{"formula": "an N dangling bond (backed by three Ga) near the interface of Si3N4 on the polar faces of GaN", "case": "0.8 Å into the GaN from interface 2, the N face, (000-1), of GaN against Si3N4, total charge +1, reaction: N-H + H on an anion → bare N + H2", "xc": "HSE06", "remark": "one path at one site in one model; a lower spin state wasn't relaxed; not checked against measurements", "energy of the reaction's starting state measured from an isolated uncharged dangling bond, H2 in vacuum and a hole at the GaN valence-band top [eV]": -5.93}
{"formula": "N-Ga3 dangling bond near the polar GaN/SiO2 interfaces", "case": "0.9 Å into the GaN from interface 2, the N face, (000-1), of GaN against SiO2, total charge +1, reaction: N-H + H on an anion → bare N + H2", "xc": "HSE06", "remark": "one path at one site in one model; the reactants have a lower arrangement; not checked against measurements", "energy of the reaction's starting state measured from an isolated uncharged dangling bond, H2 in vacuum and a hole at the GaN valence-band top [eV]": -5.17}